First-principles data

Formula	Space group	Theory	Remark	D(E) averaged from about 0.2 eV below to about 0.2 eV above EF [states/eV per atom]	Spin polarization ratio near the Fermi energy [%]	Maximum site-projected spin moment [Bohr magnetons]	experiment
UPd2Al3	P6/mmm	HSE06	not the ground state	0.336	-9.77	2.462	ordered moment = 0.84 μB (hexagonal, for U, staggered moment below the Néel temperature, neutron diffraction)